First-principles data

Q: What does optPBE-vdW give for TiBr2Cl (Ama2)?
A: The density of states N(E) averaged over approximately EF ± 0.4 eV is 1.102 states/eV per atom and the largest local magnetic moment (spin contribution) is 0.143 Bohr magnetons.

Q: What does DFT (r2SCAN) give for a neutral sulfur vacancy (site 1 of 2) in K2PdS2 (Cmc21) (cell size N_atoms = 30)?
A: The computed largest energy gap near the Fermi level is 0.822 eV and the computed E_gap (HOMO-LUMO) is 0.822 eV.

Q: What does DFT (r2SCAN) give for TiSnS2Se2 (Cm)?
A: The lattice constant a is 12.88 Å, the length of lattice vector b is 7.140 Å and the c-axis lattice parameter is 7.533 Å.

Q: What does hybrid DFT (HSE06) give for a mercury atom occupying a zinc lattice site (14-fold site) in Cu4Zn8Sn (C2/m) (sublattice concentration 1/16)?
A: The substitutional energy is 0.24 eV.

Task: estimate the hybrid DFT (HSE06) result for a (110)-oriented NbWMo surface (C2/m) (film thickness 7.8 Å) (remark: doubtful: it includes the strain energy of another functional's geometry).
Answer: surface energy 3.49 J/m2

Q: What does hybrid DFT (HSE06) give for a (111)-oriented platinum digermanide surface (Fm-3m) (film thickness 10.4 Å)?
A: The computed band gap is 0.00 eV.
In experiments on bulk PtGe2 (Pnnm), the band gap is 0 eV (metallic, no gap).

Task: estimate the PBEsol+DMFT result for Sr2FeO3 (Immm).
Answer: highest long-lived on-site d-electron moment in the paramagnetic (PM) phase 3.811 Bohr magnetons and largest unscreened (instantaneous) d-shell local moment 3.856 Bohr magnetons

Task: estimate the hybrid DFT (HSE06) result for La5Ga4Al (P4/mmm) (remark: doubtful: it includes the strain energy of another functional's geometry).
Answer: ΔHf -0.60 eV per atom

Q: What does TPSS give for a sulfur atom occupying a tellurium lattice site in Zn3Se2Te (P63mc) (25% S substitution)?
A: The computed largest energy gap near the Fermi level is 0.624 eV and the computed E_gap (HOMO-LUMO) is 0.624 eV.

Task: estimate the HSE12s result for Heusler ZrCo2Al.
Answer: magnetic moment per atom 0.74 Bohr magnetons per atom
In experiments on it, the saturation moment per atom is 0.152 μB (at 4.2 or 5 K).

Q: What does mBEEF give for an antimony atom occupying a gold lattice site in L12 Au3Cu (sublattice concentration 1/24) (remark: doubtful: it includes the strain energy of another functional's geometry)?
A: The substitutional energy is 0.47 eV.

Task: estimate the hybrid DFT (HSE06) result for the (111) face of vacancy-ordered double perovskite cesium hexabromotellurate(IV) (film thickness 6.3 Å).
Answer: electron affinity χ 3.36 eV

Q: What does hybrid DFT (HSE06) give for the (11-20) surface of Ba2PtNi (R3m) (4.3 Å film)?
A: The computed band gap is 0.00 eV.

Q: What does DFT (r2SCAN) give for a manganese atom occupying a cobalt lattice site in Sr2CoTaO6 (Fm-3m) (sublattice concentration 1/4)?
A: The total spin moment per cell is 14 Bohr magnetons and the largest local magnetic moment (spin contribution) is 2.956 Bohr magnetons.

Q: What does DFT (r2SCAN) give for a (11-20)-oriented potassium iododichloride surface (P63/mmc) (film thickness 12.5 Å)?
A: The surface energy is 0.10 J/m2.

Task: estimate the DFT-PBEsol result for MgHfTi2O7 (C2).
Answer: computed largest energy gap near the Fermi level 3.817 eV and computed E_gap (HOMO-LUMO) 3.817 eV